First-principles data

Formula	Space group	Method	Absorption cross section per particle volume (C_abs/V) for a small sphere immersed in water, 400 to 700 nm [μm²/μm³]	Absorption cross section per particle volume (C_abs/V) for a small sphere immersed in water, 700 to 1350 nm [μm²/μm³]
Y3Pd4	R-3	DFT (r2SCAN)	21	5.7
Pd5Sc4La	P4/mmm, No. 123	DFT (r2SCAN)	29	6.1
Ca2Ag3Ga4Sn	P-4m2	DFT (r2SCAN)	16	6.9
SbTe3	P4/mmm, No. 123	r2SCAN+rVV10	3.4	0.51
Sc3Co2Si4	C2/m	DFT (r2SCAN)	15	5.9
Cu2RhMg3	P4/mmm, No. 123	DFT (r2SCAN)	22	2.9
BaCaAg3	Cmcm	DFT (r2SCAN)	41	6.4
AuV2C	R-3m, No. 166	DFT (r2SCAN)	15	4.5